Computed values

We ran DFT-PBEsol on Ba2AlTaO6 [P4/mmm] (ε_biax = +2% in the (001) plane, all other strains zero) and found that its mean nearest-neighbour (NN) spacing is 2.157 Å, its min. Al–1NN distance is 2.034 Å and its longest Al bond length in the first coordination shell is 2.041 Å.
When thortveitite-type Mg2As2O7 (under uniaxial strain of +1.6% in the [100] direction, other dimensions fixed) is calculated with DFT-PBEsol, the mean nearest-neighbour (NN) spacing is 1.770 Å, the min. Mg–1NN distance is 2.064 Å and the longest Mg bond length in the first coordination shell is 2.197 Å.
We ran DFT-PBEsol on a 2D sheet of GaTe and found that its mean nearest-neighbour (NN) spacing is 2.546 Å, its separation of the outermost nuclei along the surface normal is 4.979 Å, its a is 4.049 Å and its Te-site bond length averaged over the 3 nearest neighbours is 2.663 Å.
We ran DFT-PBEsol on Ba3CdSn4O12 [Pmm2] (keeping the Ba3SrSn4O12 lattice) and found that its mean nearest-neighbour (NN) spacing is 2.176 Å and its Cd-site bond length averaged over the 12 nearest neighbours is 2.883 Å.